{"formula": "tetragonal Sr₅Cu₂Ga intermetallic", "sg": "I4/mcm", "xc": "DFT-r2SCAN", "formation energy [eV per atom]": -0.13}
{"formula": "AgAl2", "sg": "P-3m1", "xc": "DFT-r2SCAN", "ρλ along the worst axis [×10⁻¹⁶ Ω m²]": 12.7}
{"formula": "tetragonal Zr₈Sn intermetallic", "sg": "I4/mmm", "xc": "DFT-r2SCAN", "absorptive part of the interband relative permittivity at 0.5 eV": 110, "absorptive part of the interband relative permittivity at 0.75 eV": 78, "absorptive part of the interband relative permittivity at 1 eV": 61, "absorptive part of the interband relative permittivity at 1.25 eV": 35, "absorptive part of the interband relative permittivity at 1.5 eV": 28, "absorptive part of the interband relative permittivity at 2 eV": 20}
{"formula": "RbK2PuBr6", "sg": "P21/c", "xc": "r2SCAN+rVV10", "magnitude of the Pu spin magnetic moment with spin-orbit coupling [μ_B]": 4.63, "spin contribution to the total magnetic moment with SOC [μB per formula unit]": 4.86}
{"formula": "K3NpSn2Se6", "sg": "C2/m", "xc": "r2SCAN+rVV10", "magnitude of the Np spin magnetic moment with spin-orbit coupling [μ_B]": 2.90}
{"formula": "Ag3In2Ga", "sg": "Cmcm", "xc": "DFT-r2SCAN", "d_NN(Ag–Ga) [angstrom]": 2.75, "shortest Ag–Ag distance [angstrom]": 2.80, "d_NN(Ag–In) [angstrom]": 2.87}
{"formula": "orthorhombic lanthanum indium bismuth oxide (La₄InBiO)", "sg": "Cmcm", "xc": "r2SCAN+rVV10", "La 5d PDOS at E_F (states/eV/La atom)": 0.86, "La 4f PDOS at E_F (states/eV/La atom)": 0.11, "In 5s PDOS at E_F (states/eV/In atom)": 0.017, "In 5p PDOS at E_F (states/eV/In atom)": 0.58, "Bi 6s PDOS at E_F (states/eV/Bi atom)": 0.007, "Bi 6p PDOS at E_F (states/eV/Bi atom)": 0.084}
{"formula": "CsLiCeCl6", "sg": "P-31c", "xc": "r2SCAN+rVV10 shifted to the HSE06 gap", "n_∞": 1.70, "high-frequency dielectric constant": 2.90, "real part of the complex refractive index at 589 nm": 1.76, "double refraction at long wavelengths": 0.019, "optical anisotropy Δn (589 nm)": 0.027, "Abbe number": 14}
{"formula": "cubic CaLaAuIn intermetallic", "sg": "F4̄3m", "xc": "DFT-r2SCAN", "elastic stiffness C11 [GPa]": 65.9, "elastic stiffness C12 [GPa]": 48.3, "elastic stiffness C44 [GPa]": 27.3}
{"formula": "tetragonal VNi₁₄Al intermetallic", "sg": "P4/mmm", "xc": "DFT-r2SCAN", "ρλ along the worst axis [×10⁻¹⁶ Ω m²]": 15.2, "spin polarization of the current [%]": 37}
{"formula": "RbK2NaI4", "sg": "P2/m", "xc": "r2SCAN+rVV10", "Rb 4p PDOS per atom integrated over occupied states": 6.0, "barycentre of the filled part of the Rb 4p band referenced to the valence band edge E_v [eV]": -9.27, "K 3p PDOS per atom integrated over occupied states": 6.0, "barycentre of the filled part of the K 3p band referenced to the valence band edge E_v [eV]": -12.35, "I 5p PDOS per atom integrated over occupied states": 5.7, "barycentre of the filled part of the I 5p band referenced to the valence band edge E_v [eV]": -0.62}
{"formula": "K3LiTh2O6", "sg": "C2/m", "xc": "DFT-r2SCAN", "d_NN(Th–O) [angstrom]": 2.33, "d_NN(Li–O) [angstrom]": 2.49, "d_NN(K–O) [angstrom]": 2.72}